First-principles data

pristine TiN(100), one impact of a neutral 50 eV Ar atom, normal incidence, impact parameter 0.63 Å to a topmost N and 1.49 Å to Ti at 0.2 Å below the top, T = 0 K by r2SCAN molecular dynamics (remark: not checked against measurements; one trajectory, not a mean) → E_kin(reflected Ar) 9.11 eV, scattered Ar energy normalized to its incident energy 18.2 %, angle between the outgoing direction of the reflected Ar and the surface normal 22 °, angle between the incident and final velocities of the scattered Ar 158 °